Task: estimate the r²SCAN+rVV10 result for TlTbS2 (space group R-3m) (at 300 K).
Answer: median free path (heat carriers) 12 nm, median speed (heat carriers) 1.9 km/s and median lifetime (heat carriers) 6.2 ps